Computed values

| Formula | Case | Functional | Remark | Result |
|---|---|---|---|---|
| bare W(110) | reaction HfCl4 → HfCl3* + Cl* at a full inhibitor layer of acetone (bound by acetone → C3H5O* + ½ H2; 4.7 per nm²), 1.48 nm² cell | rev-vdW-DF2//r2SCAN+rVV10 | not checked against measurements; the top may be a constrained point on the way into the layer | ETS relative to the separated reactants -0.06 eV; ΔE‡ shift of the TS level by the inhibitor (inhibited − uninhibited, best site on each) 2.56 eV |
| model native oxide of Mo: a-MoO3, 4.1 OH nm⁻² | reaction O-H* + Hf(MeCp)2Me2 → O-Hf(MeCp)Me2* + MeCpH (Hf(MeCp)2Me2 = dimethylbis(methylcyclopentadienyl)hafnium), 1.46 nm² of surface per supercell | HSE06-D3(BJ)//r2SCAN+rVV10 | r2SCAN+rVV10 missed its lab check on barriers; from a constrained structure, not a true saddle; one patch of a glass that a learned potential made | activation energy from the adsorbed state 1.29 eV; ETS relative to the separated reactants 0.34 eV |
| amorphous SiO2 at 4.1 OH·nm⁻² bearing the O-MoH(C5H5)2* species left when Cp2MoH2 reacts with O-H* and gives off H2 | reaction MoH(C5H5)2* + H2 → MoH2(C5H5)2* + H* (with that H on an atom that held the fragment, and then MoC10H12 leaves to the gas), surface cell area 1.45 nm², p = 10 Pa | transition-state theory on optB88-vdW//r2SCAN+rVV10 | not checked against measurements; an approximate top, which may be no true saddle; one patch of a glass that a learned potential made; the precursor's own reaction is doubtful; the slab has a lower form | Arrhenius activation energy for reaction from the adsorbed state (250 °C) 1.22 eV; log10[k(250 °C)/s⁻¹] for the adsorbed precursor state reacting -0.1; log10 of the back-reaction rate constant in s⁻¹ at 250 °C 3.0; log10 of the reaction probability per surface collision at 250 °C -12.6 |
| amorphous Al2O3 surface bearing 7.2 OH groups per nm² | reaction [C6H5N]H* + InMe3 → [C6H5N]InMe2* + CH4 (InMe3 = trimethylindium) at a full inhibitor layer of aniline (bound by aniline + OH* → C6H6N* + H2O; 4.5 per nm²), less one molecule per cell,, 1.11 nm² of surface per supercell | r2SCAN+rVV10 | one patch of a glass that a learned potential made; the slab has a lower form | r‡(H–C) for the reacting atoms 1.45 Å; r‡(In–N) for the reacting atoms 2.35 Å; r‡(N–H) for the reacting atoms 1.28 Å; r‡(In–C) for the reacting atoms 2.41 Å |